Calculated properties

We ran r²SCAN on AlOsO4 (P21/c, No. 14) and found that its computed band gap Eg is 0.00 eV.
We ran r²SCAN on an O-for-N substitution (O_{N}) (next to 3 Ca, 2 Hf and 1 Ta) in TaHfCa2N4 (P2/m, No. 10) (1/16 substitution) and found that its density of states within about 0.4 eV of the Fermi energy is 0.216 states/eV per atom.
When a (010)-oriented surface of FeSc3C4 (Immm, No. 71) (6.5 Å thick film) is calculated with PBEsol+DMFT, the computed band gap Eg is 0.00 eV. As measured, bulk FeSc3C4 (Immm) has a band gap of 0 eV (a metal, no gap).
We ran GGA-PBEsol on Ti4GaC2S (P-6m2) and found that its V/N is 12.7 Å^3/atom.
We ran EAM (force field) on Pt2AuCu (P63/mmc) and found that its bulk modulus is 210 GPa.
We ran SOGGA on VNb3O10 (Pm, No. 6) (remark: doubtful: it includes the strain energy of another functional's geometry) and found that its E_mix (ref. V2O5 and Nb2O5, both Pmmn) is 11.97 meV/atom.
When an O-for-F substitution (O_{F}) (site 1 of 3) in Au2MgF8 (C2/m, No. 12) (1/24 substitution) is calculated with r2SCAN+D4 (remark: doubtful: it includes the strain energy of another functional's geometry), the energy of substitution is 2.90 eV.
When a (111)-oriented film of Pd3Eu (~7 Å thick, outermost Eu replaced by Sc) is calculated with HSE03, the density of states within about 0.2 eV of the Fermi energy is 0.303 states/eV per atom, the near-EF spin polarization is 14.81 % and the maximum atom-resolved spin moment is 6.107 μB.
When Al13Ba7 (P-3m1, No. 164) is calculated with r²SCAN, the density of states within about 0.4 eV of the Fermi energy is 0.433 states/eV per atom.
When a neutral vacancy on the Sc sublattice (V_{Sc}) in PtFeSc2 (Fm-3m, No. 225) (supercell of 32 atoms) is calculated with r²SCAN, the average outward movement of the atoms coordinating the defect site is 0.030 Å and the largest displacement of a host atom is 0.102 Å.
We ran r²SCAN on Mg8CaSrGe6 (I4/mmm, No. 139) and found that its density of states within about 0.4 eV of the Fermi energy is 0.146 states/eV per atom and its E_mix (ref. SrMg4Ge3 and CaMg4Ge3, both P4/mmm) is 1.034 meV/atom.
When full-Heusler Fe2TiSi is calculated with vdW-DF2, the arithmetic mean of the Voigt and Reuss shear moduli is 125.8 GPa, the Young's modulus (Voigt–Reuss–Hill average) is 311.9 GPa, the second-order elastic constant C11 is 379.6 GPa, the second-order elastic constant C12 is 109.8 GPa, the second-order elastic constant C44 is 120.1 GPa and the νH is 0.240.